Calculated properties

W4V5Nb2 [P-1] was studied in r²SCAN, where its interband part of Im ε(ω) at a photon energy of 3 eV equals 20 and its interband part of Im ε(ω) at a photon energy of 5 eV equals 17.

Within r2SCAN+rVV10, TlHgAuTe2 [P2/c] is found to have an interband part of Im ε(ω) at a photon energy of 0.5 eV of 0.64, an interband part of Im ε(ω) at a photon energy of 0.75 eV of 2.2, an interband part of Im ε(ω) at a photon energy of 1 eV of 8.5, an interband part of Im ε(ω) at a photon energy of 1.25 eV of 12, an interband part of Im ε(ω) at a photon energy of 1.5 eV of 18 and an interband part of Im ε(ω) at a photon energy of 2 eV of 13.

AlPtMn [P6_3/mmc] was studied in r²SCAN, where its interband part of Im ε(ω) at a photon energy of 3 eV equals 9.7 and its interband part of Im ε(ω) at a photon energy of 5 eV equals 6.9.

Within r²SCAN, Zn2Ti3Hf [P4/mmm] is found to have an interband part of Im ε(ω) at a photon energy of 0.5 eV of 60, an interband part of Im ε(ω) at a photon energy of 0.75 eV of 47, an interband part of Im ε(ω) at a photon energy of 1 eV of 39, an interband part of Im ε(ω) at a photon energy of 1.25 eV of 33, an interband part of Im ε(ω) at a photon energy of 1.5 eV of 28 and an interband part of Im ε(ω) at a photon energy of 2 eV of 20.